* orthorhombic In₂Ga₂PBi₃ in #25: DFT-PBEsol density of states N(E) averaged over approximately E_F ± 0.2 eV 0.105 states/eV per atom
* La2Au4ZnGe in R-3m: DFT-PBEsol density of states N(E) averaged over approximately E_F ± 0.2 eV 0.442 states/eV per atom
* orthorhombic Ta₂SrNaO₆ in #65, (001) biaxial strain, ε_∥ = +2%, ε_⊥ = 0: DFT (LDA) density of states N(E) averaged over approximately E_F ± 0.2 eV 0.169 states/eV per atom, strain energy 9.539 meV per atom, average in-plane stress (tensile positive) 6.547 GPa
* BaZrTe6 in Amm2, +3% biaxial strain in the (001) plane, other dimensions held: PBEsol+D3(BJ) density of states N(E) averaged over approximately E_F ± 0.2 eV 0.487 states/eV per atom